compound & space group & case & method & remark & result \\
\hline
Sc$_{5}$SbS$_{4}$ & No. 71 & - & r²SCAN+rVV10 & - & E$_{f}$ -1.88 eV/atom \\
ScAlN2 & Pna21 & - & DD-r²SCANH & - & calculated VBM–CBM gap 4.86 eV \\
KNaSiF6 & Pnma & - & r²SCAN & - & net spin moment 0.00 μ_B/atom \\
Nb3AlN & Cmcm & (131) surface & r²SCAN & - & surface energy σ 2.20 J/m2 \\
CdBeSi$_{2}$As$_{4}$ & No. 82 & - & r²SCAN & - & shear elastic modulus 46 GPa; tensile modulus 115 GPa \\
Zn2GaO2N & Cmc21 & interstitial O & the study of a defect (r²SCAN, against HSE06's band edges) & - & defect formation energy E$_{f}$ (E$_{F}$ at midgap, most favorable chemical potentials) 4.12 eV; interstitial E$_{f}$ at E$_{F}$ = E$_{g}$/2 (elemental chemical potential) 0.85 eV \\
Zn$_{2}$CdO$_{3}$ & No. 9 & - & a search for surface states (r²SCAN) & may differ on a face or cut of like energy & calculated energy depth to which empty surface states extend into the bandgap 0.00 eV; calculated extent of occupied surface states into the band gap 0.10 eV; calculated energy range of the band gap covered by surface states 0.10 eV \\
DyAsO4 & I41/amd & - & HSE & 4f levels left out & calculated VBM–CBM gap 6.05 eV \\
Au2GaBO4 & I-4 & - & r²SCAN & - & net spin moment 0.00 μ_B/atom \\
Al$_{2}$GaFe$_{3}$ & No. 123 & - & r²SCAN & - & theoretical density 6.29 g/cm3; energy above the convex hull of competing phases 7 meV atom⁻¹; atomization energy per atom 4.21 eV/atom; D(E$_{F}$) 0.20 per eV per atom \\
MgFeIr & P4/nmm & - & r²SCAN & - & bulk modulus K 96 GPa \\
PbCs$_{4}$Cl$_{6}$ & No. 167 & - & r²SCAN+rVV10 & - & absolute ratio of negative- to positive-Grüneisen mode contributions to thermal expansion at 300 K, calculated with r²SCAN 1 % \\
Bi$_{2}$Ge$_{2}$S$_{5}$ & No. 164 & - & r²SCAN & - & V/N 24.0 A^3/atom \\
Sc2WC2 & C2/c & - & r²SCAN & - & elongation of the equilibrium morphology 1.04; Wulff shape flatness 1.1; fraction of the Wulff shape covered by the predominant {hkl} family 56 %; average surface energy γ$_{avg}$ of the Wulff particle 1.809 J/m2; nanoparticle formation energy (size 5 nm) -0.353 eV/atom; ECS sphericity 0.86 \\
PdNdKO$_{3}$ (001) & No. 12 & - & r²SCAN & - & surface energy σ 0.45 J/m2 \\
V$_{2}$UO$_{6}$ & No. 2 & - & r²SCAN+U & - & E$_{f}$ -2.95 eV/atom \\
Pd5TlAs & P4/mmm & - & r²SCAN & - & theoretical density 11.65 g/cm3; energy above the convex hull of competing phases -56 meV atom⁻¹; atomization energy per atom 4.01 eV/atom; D(E$_{F}$) 0.16 per eV per atom \\
GaZnPS & No. 160 & vanadium substitutional on Ga & the study of a defect (r²SCAN, against HSE06's band edges) & - & defect formation energy E$_{f}$ (E$_{F}$ at midgap, most favorable chemical potentials) 1.30 eV \\
Al$_{13}$Rh$_{4}$ (100) & No. 12 & - & r²SCAN & - & surface energy σ 1.35 J/m2 \\
SrRu2B2 & Fddd & - & r²SCAN & - & calculated VBM–CBM gap 0.00 eV \\
Heusler AlHfCu$_{2}$ (110) & - & - & r²SCAN & - & F adsorption energy (r2SCAN) -2.333 eV \\
CoZrGe (101) & No. 62 & - & RPBE & - & ΔE$_{ads}$ of undissociated H$_{2}$O at the RPBE level -0.69 eV \\
ScYSrTe$_{4}$ (100) & No. 62 & slab: large & the study of adsorption in HSE06+D4 (starting from r²SCAN's structures) & - & HSE06-D4 adsorption energy of CO -0.74 eV \\
HfY$_{2}$O$_{5}$ (110) & No. 63 & - & r²SCAN & - & surface energy σ 0.89 J/m2 \\